Crystal	Space group	System	Theory	Remark	Net magnetic moment [μB per atom]
CoPt3Al2	P4mm	on the lattice of CoNi3Al2	DFT-PBEsol	doubtful	0.12
Cr2OSBr2	Pmmn, no. 59	1 GPa	hybrid DFT (HSE06)	-	1.00
Sc2MnTeO8	Cmmm	spins alternating (001) planes	TPSSh	-	0.00
europium hydride chloride (EuHCl)	P4/nmm, no. 129	uniaxial strain ∥ [110]: -1%	DFT-PBEsol	-	2.33
GdCoPb5	P4/mmm, no. 123	lattice fixed to that of GdCoIn5	PBEsol+U+SOC	-	1.06
EuCo4P3	P4/mmm, no. 123	(001) plane strained biaxially by +2%, remaining dimensions unchanged	DFT-PBEsol	-	0.86
CrMoB4	P6/mmm, no. 191	-	r2SCAN+SOC	-	0.35
Mn3Co2Pt3Ni4	P2/m, no. 10	applied [100]–[010] shear of +1.12%	DFT-PBEsol	-	1.27